First-principles data

When the band of the C-C stretch of CH3 bonded to C (mixed with the rock of CH3 bonded to C; the higher in wavenumber of 2 such; 2 modes per cell) at the reacting site after the step O-H* + SiMe3(NEt2) → O-SiMe2(NEt2)* + CH4 on a-SiO2 terminated by OH at an areal density of 4.1 nm⁻² (1.5 nm² cell) is calculated with rev-vdW-DF2 (remark: one small patch, and a learned potential made the glass; the product may have lower forms), the average length of the bonds undergoing the stretching vibration is 1.529 Å.